Calculated properties

Compound, Symmetry, Case, Functional, Electron band mass [mₑ]
cubic ordered Mg₀.₂₅Cd₀.₇₅S, P4̄3m, -, GLLB-SC, 0.22
tetragonal AgNaCl₂, P4/mmm, superlattice with 3/3 periodicity, GGA-PBE, 0.41
Ruddlesden–Popper Nb₂SrLi₂O₇, I4/mmm, -, GGA-PBEsol, 0.40
trigonal AlNaS₂, P3m1, -, GGA-PBE, 0.26